r2SCAN predicts that the (10-11) facet of NiAl6 [R-3, no. 148] (d_slab = 13.8 Å) has a surface energy σ of 1.09 J m-2.
PBEsol gives FeCu2Co2Pt4 [Cm, no. 8] a density of states within about 0.4 eV of the Fermi energy of 0.929 states/eV per atom, a spin polarization P close to the Fermi level of -49.53 %, a largest local magnetic moment (spin contribution) of 2.861 μ_B and a ΔE_mix vs. C2/m Fe3Co2Pt4 and C2/m Cu3Co2Pt4 of 1.141 meV per atom.
PBEsol+SOC predicts that the (0001) facet of GdCd3 [P63/mmc, no. 194] (d_slab = 4.9 Å) has a magnetic moment per atom of 1.93 μ_B/atom.
HSE06 predicts that the (100) facet of GdAu2Si2 [I4/mmm, no. 139] (d_slab = 4.2 Å) has a magnetic moment per atom of 1.43 μ_B/atom.
PBEsol predicts that the (110) facet of rock-salt NdN (d_slab = 5.3 Å) has a mean nearest-neighbour distance of 2.355 angstrom, a slab thickness between the outermost nuclei of 3.356 angstrom and a minimum distance between any two atoms of 2.278 angstrom.
r2SCAN gives a titanium atom occupying an aluminum lattice site in 2H delafossite CuAlO2 (on 1 of 18 sublattice sites) a total spin magnetic moment of the cell of 1 μ_B and a largest local magnetic moment (spin contribution) of 0.731 μ_B.
r2SCAN+D3(BJ) gives a neutral In interstitial in In2GaAlAs4 [I-42m] (40-atom cell) a calculated largest E_g near the Fermi energy of 0.893 eV and a calculated occupied-unoccupied gap of 0.000 eV.
PBEsol predicts that BaCu2Al [C2/m, no. 12] has a bulk elastic modulus of 55 GPa.
HSE06 predicts that a thin film exposing the (10-10) face of Ba2LaAg6 (~7 Å thick ({11-20} of the parent hexagonal lattice)) has a work function of 2.77 eV.
PBEsol+DMFT predicts that the (11-20) facet of CoCu [R-3m, no. 166] (d_slab = 5.0 Å) has a maximum long-time d-shell magnetic moment in the paramagnetic phase of 1.354 μ_B, a largest instantaneous d-shell magnetic moment of 1.774 μ_B and a quasiparticle mass enhancement factor m*/m_b of 3.038.
LDA gives the (100) surface of TiGeO4 [C2/m] (4.7 Å film) a conduction band minimum below the vacuum level of 4.57 eV.
AM05 predicts that Sr2ZnP2 [Ibam, no. 72] (remark: doubtful: it includes the strain energy of another functional's geometry) has an enthalpy of formation of -0.99 eV per atom.
HSE06 predicts that a neutral Co vacancy in a sheet of CoPtSe4 (36-atom cell) has a work function of 5.92 eV.
PBEsol predicts that La2Rh2Au [P4/mbm, no. 127] has an enthalpy of formation of -0.68 eV per atom.
r2SCAN gives a neutral missing scandium atom (site 4 of 4) in Sc5In2AlN8 [C222, no. 21] (48-atom simulation cell) an average outward relaxation of the first-neighbor shell around the defect of 0.128 angstrom and a largest host-atom relaxation distance of 0.150 angstrom.
rVV10 gives the (110) facet of IrRhGe4 [I41/amd, no. 141] (d_slab = 8.3 Å) a density of states within about 0.2 eV of the Fermi energy of 0.543 states/eV per atom.
HSE06 predicts that Ge substituting for Pd in PdTe2 [P-3m1] (1 in 9) (remark: doubtful) has a density of states within about 0.4 eV of the Fermi energy of 0.353 states/eV per atom.
HSE06 gives Ta2O5 [C2/m, no. 12] (remark: doubtful: two programs disagree under PBEsol) a lattice parameter c of 5.886 angstrom.
PBEsol gives the (001) facet of Ni3P [Cmcm, no. 63] (d_slab = 13.1 Å) a density of states within about 0.2 eV of the Fermi energy of 0.604 states/eV per atom.
LDA predicts that Ca2NH [Fd-3m] has a calculated largest E_g near the Fermi energy of 1.619 eV and a calculated occupied-unoccupied gap of 1.619 eV.
HSE06 predicts that the (100) surface of Ca2CdSbBi [Cmc21] (7.0 Å film) has a calculated bandgap energy of 0.50 eV.
r2SCAN gives MgRh2Zn3 [P21/m, no. 11] a unit cell dimension a of 5.232 angstrom, a unit-cell parameter b of 4.046 angstrom, a lattice parameter c of 7.999 angstrom, a crystal density of 8.376 g/cm³, a mean nearest-neighbour distance of 2.584 angstrom and a β (conventional cell) of 93.45 degrees.
SOGGA predicts that a neutral missing rhodium atom in Mg2NbRh4In [P4/mmm, no. 123] (32-atom simulation cell) has a density of states within about 0.4 eV of the Fermi energy of 0.397 states/eV per atom.
r2SCAN gives an iridium atom occupying a strontium lattice site in cubic SrTiO3 [Pm-3m, no. 221] (on 1 of 8 sublattice sites) (remark: doubtful: the cell's symmetry or starting geometry may have kept it from a lower structure) a substitution energy E_sub of 11.33 eV.